formula, symmetry, case, method, remark, result
Ta3Nb3V2Ir8Ge8, P-4, "gap: own, wavelength: 365, period: 100, width: 30, height: 150", "Meep, on r2SCAN", -, wire-grid extinction ratio at 365 nm 47.3 dB; wire-grid transmittance at 365 nm 61 %
Al2SrAs2, No. 194, -, "Meep, on r2SCAN with the gap of HSE06", -, wire-grid extinction ratio at 365 nm 37.1 dB; wire-grid transmittance at 365 nm 57 %
MoW6, No. 166, -, "Meep, on r2SCAN+D4", -, wire-grid extinction ratio at 365 nm 41.9 dB; wire-grid transmittance at 365 nm 63 %
SnGe6Si, No. 121, "gap: HSE06, wavelength: 365, period: 100, width: 30, height: 150", an index that was given by hand, with an index that was given by hand, wire-grid extinction ratio at 365 nm 65.7 dB; wire-grid transmittance at 365 nm 57 %; film's refractive index n at 365 nm 4.07; film's extinction coefficient k at 365 nm 2.50
niobium diarsenide (NbAs2), No. 12, -, "Meep, on r2SCAN", -, wire-grid extinction ratio at 365 nm 52.8 dB; wire-grid transmittance at 365 nm 59 %
Zn3CdMg2Sr3Sb6, No. 157, -, "Meep, on r2SCAN with the gap of HSE06", a lower bound, wire-grid extinction ratio at 365 nm 67.6 dB
BiSnPt2IrHf2ScSb, No. 44, "gap: G0W0, wavelength: 365, period: 100, width: 30, height: 150", "Meep, on r2SCAN with the gap of G0W0@r2SCAN", -, wire-grid extinction ratio at 365 nm 47.9 dB; wire-grid transmittance at 365 nm 60 %
Ru2ZrSb, I4/mmm, -, "Meep, on r2SCAN", -, wire-grid extinction ratio at 365 nm 44.2 dB; wire-grid transmittance at 365 nm 62 %
Ag2Mg3Ba, No. 191, -, "Meep, on r2SCAN", -, wire-grid extinction ratio at 365 nm 14.8 dB; wire-grid transmittance at 365 nm 60 %
Ga4Sb3As, No. 121, "gap: own, wavelength: 365, period: 100, width: 30, height: 150", "Meep, on r2SCAN", -, wire-grid extinction ratio at 365 nm 43.4 dB; wire-grid transmittance at 365 nm 58 %
IrNiFe2TaTi3As4, No. 17, -, "Meep, on r2SCAN with the gap of HSE06", -, wire-grid extinction ratio at 365 nm 54.0 dB; wire-grid transmittance at 365 nm 58 %
anti-ThCr2Si2-type BiGd2O2, -, -, "Meep, on r2SCAN", -, wire-grid extinction ratio at 365 nm 14.7 dB; wire-grid transmittance at 365 nm 73 %